First-principles data

Within DFT-PBE, tetragonal Zn2SeS (P-4m2) (+2% (001) biaxial strain, out-of-plane dimension fixed) (remark: without LO-TO splitting) is found to have a highest zone-center phonon of 267 cm-1. trigonal Mo2WZrN4 (P-3m1) was studied in SevenNet-l3i5 (machine-learned potential) (remark: without LO-TO splitting), where its highest zone-center phonon equals 564 cm-1.